[LAK on r²SCAN geometries] InGaZnO4 (amorphous, quench rate = 3 K/ps), O atom (bonded to 1 In, 1 Ga and 1 Zn; to 1 Ga and 2 Zn without the defect; 3.86 Å from the defect) at interstitial H (charge +1; as a hydroxyl; nearest metals Ga at 2.4 Å, In at 2.6 Å, Zn at 2.7 Å, Zn at 2.7 Å and Ga at 2.9 Å) (remark: such values missed their lab check; a learned potential made the glass): quadrupole coupling C_Q of ¹⁷O = 5.07 MHz